crystal  space group  case  theory  remark  theoretical band gap [eV]
monoclinic Sr₄AsNbO₈  C2/m  -  HSE06@PBE  -  1.3
trigonal TaMo₇N₈  P3m1  -  revPBE  -  0.0
Sr2H2ClBr  P4mm  +6.75% shear strain between [110] and [001]  GW (G0W0 from PBE)  -  5.9
rhombohedral Sn₂Ge₂SSe₃  R3̄m  (0001)-plane biaxial strain: +1.6%  LDA  doubtful: so small a gap may close between the k-points  0.0